Crystal	Space group	Case	Method	Remark	Result	expt.
hexagonal zinc selenide	-	(0001) in-plane biaxial strain of +2%	DFT-PBE	doubtful	low-frequency dielectric constant 11	unstrained ZnSe (F-43m): static permittivity = 9.1 (unclamped)
B3Al2As5	C2	-	DFT-PBE	-	formation energy -0.1 eV/atom	-
NaIn	Pm-3m	-	MACE-MPA-0 (machine-learned potential)	-	energy per atom referenced to the C2/m structure 20.06 meV per atom	-
trigonal lanthanum oxyselenide (La2O2Se)	P-3m1, trigonal	(10-10) in-plane biaxial strain of -0.5%	HSE06@PBE	-	calculated minimum direct band gap 3.987 eV	-